Calculated properties

wet-etch step in which HF in water breaks the Si-O bond of the SiO₂ cluster model Si(OSiH₃)(OH)₂-OH, plus 3 explicit H2O, etchant conc. 1 M, proceeding associatively; ωB97M-V/SMD//B3LYP-D4 (remark: this method missed its lab check; the change with temperature is unreliable); overall free-energy barrier ΔG‡ (80 °C, largest climb from the reactants or any earlier minimum) 66.1 kJ mol⁻¹; log₁₀(k_TST/s⁻¹) per bond (80 °C, [etchant] = 1 M) 3.1
the aqueous cleavage of the Sc-N bond of Sc(OH)2(H2O)-NHSc(OH)2(H2O) (a cluster model of ScN) by HCl, 3 further explicit waters, etchant at 1 mol/L, its parts already together, a path on which the metal first binds the new group; ωB97M-V/SMD//B3LYP-D4 (remark: this method missed its lab check; the change with temperature is unreliable; the metal has fewer neighbors than in many solids, so may react far more easily than its film; the metal may hold too few waters; ωB97M-V's barriers on metals are below measured ones; forms with a further bridge, which can be much lower, were left out); overall free-energy barrier ΔG‡ (80 °C, largest climb from the reactants or any earlier minimum) 68.3 kJ mol⁻¹; log10 of the pseudo-first-order Eyring rate constant per bond in s⁻¹ at 80 °C and 1 mol/L preassociated etchant 2.8
Ge–Si bond cleavage in Ge(OH)₂F-SiH₃ (a cluster model of SiGe) by F⁻ in aqueous solution, plus 3 explicit H2O, etchant conc. 1 M, proceeding associatively; ωB97M-V/SMD//B3LYP-D4 (remark: this method missed its lab check; the change with temperature is unreliable; B3LYP-D4 and ωB97M-V disagree, so the saddle may be misplaced; ωB97M-V's barriers for Ge and SiGe are far above those from measured etch rates); overall free-energy barrier ΔG‡ (80 °C, largest climb from the reactants or any earlier minimum) 167.1 kJ mol⁻¹; log₁₀(k_TST/s⁻¹) per bond (80 °C, [etchant] = 1 M) -11.8
aqueous-phase hydrolysis of the Ga-P linkage by water in the Ga(OH)₂(H₂O)-PH₂ cluster representing GaP, hydrolysis in pure water, 2 additional explicit water molecules; ωB97M-V/SMD//B3LYP-D4 (remark: this method missed its lab check; the change with temperature is unreliable; the metal has fewer neighbors than in many solids, so may react far more easily than its film; the metal may hold too few waters; ωB97M-V's barriers on metals are below measured ones); overall free-energy barrier ΔG‡ (80 °C, largest climb from the reactants or any earlier minimum) 79.9 kJ mol⁻¹; common logarithm of the transition-state theory (TST) rate per bond per second in pure water at 80 °C 1.0; overall free-energy barrier ΔG‡ (160 °C, largest climb from the reactants or any earlier minimum) 95.1 kJ mol⁻¹; common logarithm of the transition-state theory (TST) rate per bond per second in pure water at 160 °C 1.5
the aqueous cleavage of the Si-N bond of SiF2-NH in the ring SiF2NH(SiH2NH)2 (a cluster model of silicon nitride) by acid hydrolysis with H3O⁺, 3 further explicit waters, etchant at 1 mol/L, associative path; ωB97M-V/SMD//B3LYP-D4 (remark: this method missed its lab check; the change with temperature is unreliable; ωB97M-V's Si-N barriers are far below those from measured etch rates); overall free-energy barrier ΔG‡ (80 °C, largest climb from the reactants or any earlier minimum) 71.0 kJ mol⁻¹; log₁₀(k_TST/s⁻¹) per bond (80 °C, [etchant] = 1 M) 2.4; overall free-energy barrier ΔG‡ (160 °C, largest climb from the reactants or any earlier minimum) 89.2 kJ mol⁻¹; log₁₀(k_TST/s⁻¹) per bond (160 °C, [etchant] = 1 M) 2.2
HF₂⁻ attack on SiH(SiH₃)₂-H (a cluster representing silicon) with Si–H cleavage in water, plus 6 explicit H2O, etchant conc. 1 M, proceeding associatively; ωB97M-V/SMD//B3LYP-D4 (remark: this method missed its lab check; the change with temperature is unreliable); overall free-energy barrier ΔG‡ (80 °C, largest climb from the reactants or any earlier minimum) 93.0 kJ mol⁻¹; log₁₀(k_TST/s⁻¹) per bond (80 °C, [etchant] = 1 M) -0.9
F⁻-induced Si–C bond scission in Si(OSiH₃)(OH)₂–CH₃ (low-k SiCOH cluster model) in aqueous solution, plus 3 explicit H2O, etchant conc. 1 M, proceeding associatively; ωB97M-V/SMD//B3LYP-D4 (remark: this method missed its lab check; the change with temperature is unreliable); overall free-energy barrier ΔG‡ (80 °C, largest climb from the reactants or any earlier minimum) 175.4 kJ mol⁻¹; log₁₀(k_TST/s⁻¹) per bond (80 °C, [etchant] = 1 M) -13.1
the aqueous cleavage of the Sn-O bond of Sn(OH)3-OSi(OH)3 (a cluster model of a silicate of Sn) by HCl, 3 further explicit waters, etchant at 1 mol/L, its parts already together, a path on which the metal first binds the new group; ωB97M-V/SMD//B3LYP-D4 (remark: this method missed its lab check; the change with temperature is unreliable; the metal has fewer neighbors than in many solids, so may react far more easily than its film; the metal may hold too few waters; ωB97M-V's barriers on metals are below measured ones; forms with a further bridge, which can be much lower, were left out); overall free-energy barrier ΔG‡ (80 °C, largest climb from the reactants or any earlier minimum) 53.5 kJ mol⁻¹; log10 of the pseudo-first-order Eyring rate constant per bond in s⁻¹ at 80 °C and 1 mol/L preassociated etchant 5.0
aqueous cleavage of the Si-O bond of Si(OSi(OH)3)2(OH)-OSi(OH)3 (a cluster model of SiO2) by F⁻, plus 3 explicit H2O, etchant conc. 1 M, proceeding associatively; ωB97M-V/SMD//B3LYP-D4 (remark: this method missed its lab check; the change with temperature is unreliable); overall free-energy barrier ΔG‡ (80 °C, largest climb from the reactants or any earlier minimum) 66.5 kJ mol⁻¹; log₁₀(k_TST/s⁻¹) per bond (80 °C, [etchant] = 1 M) 3.0
aqueous cleavage of the Hf-O bond of Hf(OH)3-OAl(OH)2(H2O) (a cluster model of doped or mixed HfO2) by water, hydrolysis in pure water, 3 additional explicit water molecules; ωB97M-V/SMD//B3LYP-D4 (remark: this method missed its lab check; the change with temperature is unreliable; the metal has fewer neighbors than in many solids, so may react far more easily than its film; the metal may hold too few waters; ωB97M-V's barriers on metals are below measured ones; forms with a further bridge, which can be much lower, were left out); overall free-energy barrier ΔG‡ (80 °C, largest climb from the reactants or any earlier minimum) 66.2 kJ mol⁻¹; common logarithm of the transition-state theory (TST) rate per bond per second in pure water at 80 °C 3.1; overall free-energy barrier ΔG‡ (160 °C, largest climb from the reactants or any earlier minimum) 69.0 kJ mol⁻¹; common logarithm of the transition-state theory (TST) rate per bond per second in pure water at 160 °C 4.6
the aqueous oxidation of the Si-Ge bond of SiH(GeH3)(SiH3)-GeH3 (a cluster model of SiGe) by H2O2, 3 further explicit waters, etchant at 1 mol/L, multistep oxidation; ωB97M-V/SMD//B3LYP-D4 (remark: this method missed its lab check; the change with temperature is unreliable; ωB97M-V's barriers for Ge and SiGe are far above those from measured etch rates); overall free-energy barrier ΔG‡ (80 °C, largest climb from the reactants or any earlier minimum) 151.0 kJ mol⁻¹; log₁₀(k_TST/s⁻¹) per bond (80 °C, [etchant] = 1 M) -9.5
aqueous cleavage of the Si-Si bond of Si(SiH3)(PH2)(OH)-SiH3 (a cluster model of silicon with phosphorus) by water, associative route in pure H₂O, 3 explicit waters in addition to the reactants; ωB97M-V/SMD//B3LYP-D4 (remark: this method missed its lab check; the change with temperature is unreliable); overall free-energy barrier ΔG‡ (80 °C, largest climb from the reactants or any earlier minimum) 118.7 kJ mol⁻¹; common logarithm of the transition-state theory (TST) rate per bond per second in pure water at 80 °C -4.7; overall free-energy barrier ΔG‡ (160 °C, largest climb from the reactants or any earlier minimum) 133.0 kJ mol⁻¹; common logarithm of the transition-state theory (TST) rate per bond per second in pure water at 160 °C -3.1